crystal; symmetry; system; method; calculated energy gap [eV]
rhombohedral CaCdC2O6; R-3; -; PBE0@PBE; 6.32
PtIr3GeSi3; Pm; +0.8% uniaxial strain along [010]; DFT (PBEsol); 0.00